Simulation summary

formula  symmetry  case  theory  remark  Δρ⊥/ρ0 (orbital, averaged over three axes, Bλ = 100 T·nm) [%]  Δρ⊥/ρ0 (orbital, averaged over three axes, Bλ = 1000 T·nm) [%]  orbital contribution to the longitudinal magnetoresistance at Bλ = 100 T nm, averaged over x, y and z [%]  orbital contribution to the longitudinal magnetoresistance at Bλ = 1000 T nm, averaged over x, y and z [%]
fluorite-type PtSn2  Fm-3m  r2SCAN lattice parameters and atomic positions  r2SCAN + Boltzmann transport with a constant mean free path  not checked against measurements  0.99  33  0.48  8.2